crystal; space group; system; method; remark; result; experiment
MgHf3N4; Pm-3m; +2.4% shear strain between [001] and [110]; LAK; -; "DOS within ~0.2 eV of E_F 0.142 states/eV per atom; elastic strain energy 3.599 meV atom⁻¹; stress in shear 4.246 GPa"; -
MoCoN2; P6_3/mmc; keeping the CdMoN2 lattice; r2SCAN meta-GGA; -; "DOS within ~0.2 eV of E_F 0.212 states/eV per atom; spin polarisation in the vicinity of the Fermi level -75.63 %; largest local magnetic moment (spin contribution) 2.557 μ_B"; -
Sn2Se3; R-3m; on the lattice of Sn2Te3; rVV10; doubtful; DOS within ~0.2 eV of E_F 0.423 states/eV per atom; -
RuPdSi; F-43m; -; r2SCAN meta-GGA; -; "DOS within ~0.2 eV of E_F 0.653 states/eV per atom; Fermi velocity averaged over the Fermi surface 5.440 10⁵ m/s; Hill shear modulus 68.23 GPa; polycrystalline Young's modulus (Hill) 184.7 GPa; C11 386.5 GPa; C12 122.0 GPa"; -
Cd2Au2YMg; P-3m1; (0001) in-plane biaxial strain of +1%; r2SCAN meta-GGA; -; "DOS within ~0.2 eV of E_F 0.452 states/eV per atom; elastic strain energy 2.516 meV atom⁻¹; mean in-plane normal stress in the tension-positive convention 1.922 GPa"; -
β-magnesium silver antimonide; P4/nmm; (100) in-plane biaxial strain of +0.75%; r2SCAN meta-GGA; -; "DOS within ~0.2 eV of E_F 0.111 states/eV per atom; elastic strain energy 0.950 meV atom⁻¹; mean in-plane normal stress in the tension-positive convention 0.861 GPa"; -
NaCl-type gallium(II) telluride; -; -3% uniaxial deformation along [111], cell otherwise fixed; rMS-RPBEl; -; "DOS within ~0.2 eV of E_F 0.379 states/eV per atom; Fermi velocity averaged over the Fermi surface 11.97 10⁵ m/s; elastic strain energy 3.696 meV atom⁻¹; σ_uniaxial (tensile > 0) -2.041 GPa"; -
Sc2IrCu; Fm-3m; -; revTPSS; -; "DOS within ~0.2 eV of E_F 0.597 states/eV per atom; Fermi velocity averaged over the Fermi surface 4.881 10⁵ m/s"; -
W2GaC; R3m; +1.2% biaxial strain in the (0001) plane; rMS-RPBEl; -; "DOS within ~0.2 eV of E_F 0.604 states/eV per atom; Fermi velocity averaged over the Fermi surface 4.892 10⁵ m/s; elastic strain energy 2.109 meV atom⁻¹; mean in-plane normal stress in the tension-positive convention 2.144 GPa"; -
IrGe2; P6/mmm; -; HISS+SOC; -; "DOS within ~0.2 eV of E_F 0.542 states/eV per atom; total energy with respect to the Fm-3m structure 982.3 meV atom⁻¹"; -
Ru2Si; Fm-3m; -; DFT-LDA; -; "DOS within ~0.2 eV of E_F 1.066 states/eV per atom; Fermi velocity averaged over the Fermi surface 5.149 10⁵ m/s"; -
Al2GaAg2; P2/m; -; r²SCAN+rVV10; -; DOS within ~0.2 eV of E_F 0.350 states/eV per atom; -
WNbSi2C4; P3m1; -; r2SCAN meta-GGA; -; DOS within ~0.2 eV of E_F 0.326 states/eV per atom; -
ZnCoZr; Cmcm; +1.6% uniaxial deformation along [001], cell otherwise fixed; HSE06 hybrid DFT; -; "DOS within ~0.2 eV of E_F 0.423 states/eV per atom; elastic strain energy 2.668 meV atom⁻¹; σ_uniaxial (tensile > 0) 3.508 GPa"; -
Au2Pt; C2/m; +1.2% uniaxial strain parallel to [100]; DFT (PBEsol); -; "DOS within ~0.2 eV of E_F 0.498 states/eV per atom; elastic strain energy 0.427 meV atom⁻¹; σ_uniaxial (tensile > 0) 0.900 GPa"; -
Zn2CaBaGe2; P-3m1; -; M06-SX; -; DOS within ~0.2 eV of E_F 0.106 states/eV per atom; -
TaYB4; P6/mmm; keeping the YVB4 lattice; DFT-LDA; -; DOS within ~0.2 eV of E_F 0.135 states/eV per atom; -
Ti2Al; P63/mmc; on the lattice of Ti2Sn; r2SCAN meta-GGA; -; DOS within ~0.2 eV of E_F 1.212 states/eV per atom; -
Cu2Au3La; P6/mmm; -; r²SCAN+rVV10; -; DOS within ~0.2 eV of E_F 0.645 states/eV per atom; -
In3MgO; Pm-3m; keeping the MgY3O lattice; DFT (PBEsol); -; DOS within ~0.2 eV of E_F 0.438 states/eV per atom; -
Mg2CaBa; P4/mmm; -; HSE06 hybrid DFT; -; "DOS within ~0.2 eV of E_F 0.743 states/eV per atom; Fermi velocity averaged over the Fermi surface 4.201 10⁵ m/s"; -
Zn2N; Pnnm; on the lattice of Co2N; HSEsol; -; DOS within ~0.2 eV of E_F 0.256 states/eV per atom; -
Ta2CB; P-3m1; keeping the Ta2CN lattice; DFT (PBEsol); -; DOS within ~0.2 eV of E_F 0.737 states/eV per atom; -
Cu6PdRh; P4/mmm; keeping the RhNiCu6 lattice; DFT-LDA; doubtful; DOS within ~0.2 eV of E_F 0.666 states/eV per atom; -
Bi4Sn2CdBe; I-4; -; DFT (PBEsol); -; DOS within ~0.2 eV of E_F 0.115 states/eV per atom; -
Hf2CrMn2Fe; C2/m; -; DFT (PBEsol); -; "DOS within ~0.2 eV of E_F 0.907 states/eV per atom; spin polarisation in the vicinity of the Fermi level 14.09 %; Hill shear modulus 75.42 GPa; polycrystalline Young's modulus (Hill) 200.3 GPa; largest local magnetic moment (spin contribution) 1.220 μ_B; isotropic Poisson ratio (VRH) 0.328"; -
AlInAg2Cu2Zr2; P-4m2; keeping the Zr2Pd2Ag2InAl lattice; DFT (PBEsol); -; DOS within ~0.2 eV of E_F 0.364 states/eV per atom; -
Ga3InP2Sb2; P3m1; -; DFT (PBEsol); -; DOS within ~0.2 eV of E_F 0.046 states/eV per atom; -
SiGe4C; P3m1; at 1.5 GPa; AM05+SOC; -; DOS within ~0.2 eV of E_F 0.084 states/eV per atom; -
Ag (elemental silver); -; -1% uniaxial strain parallel to [110]; WC; -; "DOS within ~0.2 eV of E_F 0.258 states/eV per atom; Fermi velocity averaged over the Fermi surface 14.50 10⁵ m/s; direction-averaged Drude plasma frequency 9.319 eV; direction-averaged resistivity scaling figure of merit (ρ_0λ) 8.364 10⁻¹⁶ Ω m²; elastic strain energy 0.300 meV atom⁻¹; σ_uniaxial (tensile > 0) -0.963 GPa"; unstrained Ag (Fm-3m): plasma energy = 9.2 eV (optical constants)
TaGe2 (tantalum digermanide); Fddd; -; MGGAC; -; DOS within ~0.2 eV of E_F 0.286 states/eV per atom; -
Rh3NiGa2; P2/m; on the lattice of Rh3PtGa2; optPBE-vdW; -; "DOS within ~0.2 eV of E_F 1.009 states/eV per atom; spin polarisation in the vicinity of the Fermi level -6.98 %; largest local magnetic moment (spin contribution) 0.204 μ_B"; -